Calculated properties

ordered Cs1.5Rb0.5NiO2 (Amm2) was studied in PET-OMat-S (machine-learned potential), where its transverse sound velocity vt of the polycrystalline aggregate equals 1.458 km/s and its Debye temperature from elastic constants equals 163.6 K.
Within r2SCAN, KBiO2 (C2/c) (remark: without LO-TO splitting) is found to have an ω_max(Γ) of 538 cm⁻¹.
Within HSE06+D3, TiAs2S6 (R3) (-0.75% biaxial strain in the (0001) plane) is found to have a lowest Γ-point phonon frequency excluding acoustic modes (imaginary reported as negative) of 96.22 cm⁻¹.
Within LDA, ordered Sc0.375In0.375Ga0.25N (P2/m) (-2.4% (010) biaxial strain) is found to have a calculated electronic band gap of 1.28 eV.